Simulation summary

## amorphous InGaZnO4 cooled from the melt at 3 K/ps, O atom (bonded to 1 In, 1 Ga and 1 Zn; 3.81 Å from the defect) at an O vacancy holding one H (charge -1; as H on metal; the missing O was bonded to 2 In and 1 Zn; nearest metals In at 1.8 Å, In at 1.9 Å, Zn at 2.2 Å, Ga at 3.3 Å and Zn at 3.5 Å)
HSE06 on r2SCAN geometries results
remark: such values missed their lab check; a learned potential made the glass; it may ionize in a larger cell; metals trap two of the electrons, and in HSE06 such forms are almost never as stable as charge +1
quadrupole coupling C_Q of ¹⁷O: 5.62 MHz

## reaction Cu(hfac)* → Cu* + hfac* on Al/Cu-terminated θ-CuAl2(101), hfac: hexafluoroacetylacetonate
r2SCAN+rVV10//rev-vdW-DF2 results
remark: the same calculation in rev-vdW-DF2 missed its lab check; the saddle has no imaginary mode on a rigid slab; the surface itself rearranges; the barrier may be far too high, as the path may not begin at the reactant's lowest pose
activation barrier from the adsorbed reactant: 0.84 eV

## thermal ALD of W on W(110) from W(C6H6)2, then O2, doses: 10 Pa for 2 s then 100 Pa for 10 s, with 5 s purges
a mean-field microkinetic model on rev-vdW-DF2 (worse than guessing on published processes) results
remark: this model missed its lab check; the growth of metal is probably false, as such processes give oxides; the model has no sink for the precursor's carbon, so any that stays limits growth; saturation is unsure, as dense layers rebuild the surface; no growth of W, with solid W17O47 favoured; that may be false, as this functional puts deposition too far uphill; the lack of growth may be false, as a ligand can't leave in the model
net W growth per cycle (100 °C): 0.00 atoms/nm²
net W growth per cycle (200 °C): 0.00 atoms/nm²
net W growth per cycle (300 °C): 0.00 atoms/nm²

## structurally distorted (100)-oriented cubic TaN with a bare surface, N atom (in C12H30N4W; bonded to 2 C and W, and to Ta of the surface) of reacted W(NtBu)2(NMe2)2 (split into C10H24N3W (on N and Ta) and C2H6N (on Ta)), adsorbate coverage of 0.65 per nm²
RPBE ΔSCF on r2SCAN+rVV10 geometries results
remark: its lab check passed, but had no case like this; the thin slab distorts; the surface is metastable, as it has a lower form; the slab is probably too thin, so it may be 0.4 eV off; other products may be lower
core-level N 1s binding energy (from the Fermi level, calibrated to one measured line): 398.75 eV
core-level N 1s binding-energy shift (relative to the substrate's own line): 0.30 eV

## monoclinic hafnium oxide in P2_1/c, No. 14, pair made of N on the O site and Sc on the Hf site, charge +1, spin 1/2, on the O site with 3 Hf at a mean 2.08 Å, about C1 symmetry, nucleus: O with 2 Hf at 2.02 to 2.10 Å and 1 Sc at 2.10 Å, 2.63 Å from the atom with the most spin
DD-PBE0 on HSE06 geometries results
isotropic ¹⁷O hyperfine coupling a: -4.82 MHz
axial ¹⁷O hyperfine coupling b (A∥ = a + 2b): -4.05 MHz
quadrupole coupling eQVzz/h of ¹⁷O: 0.34 MHz
net spin on the atom (in its Voronoi cell): 0.025 electrons

## splitting of surface-bound CH2C(CH2)N into surface-bound CH2C(CH)N and one hydrogen adatom on the nickel/silicon-terminated (010) face of NiSi (b the shortest axis, c the longest)
rev-vdW-DF2 results
remark: this method missed its lab check; the surface itself rearranges
activation barrier from the adsorbed reactant: 1.20 eV

## SiO2 etching by aqueous OH⁻ plus N(CH3)4⁺ (cluster Si(OSiH3)3-OSiH3, Si-O bond broken), 3 additional explicit water molecules, 1 M preassociated etchant, associative pathway
LC-ωPBE-D3(BJ)/SMD//B3LYP-D4 results
remark: this method missed its lab check; the change with temperature is unreliable
log10 of the Eyring rate per bond in s⁻¹ (80 °C, 1 mol/L of preassociated etchant): 3.0

## (111) facet of Y2O3 in the bixbyite structure, hydroxylated to 3.1 bridging OH per nm², N atom (in C6H18N3Ti; bonded to 2 C and Ti, and to Y of the surface; one of 2 alike) of the adsorbed product of the step O-H* + Ti(NMe2)4 → O-Ti(NMe2)3* + HNMe2, adsorbate coverage of 0.52 per nm²
r2SCAN on r2SCAN+rVV10 geometries results
remark: the product may have lower forms
Bader charge of N (ground state): -1.29 e
Bader charge of N (with the core hole, counting its charge): -1.20 e
adsorbate's gain of Bader electrons with the core hole (which overstates the charge transfer): 0.19
range of the initial-state N 1s shifts over the like atoms (highest less lowest): 0.07 eV